Simulation summary

Sr3V2O3S4 (P63); DFT-HSE06; theoretical bandgap energy 2.0 eV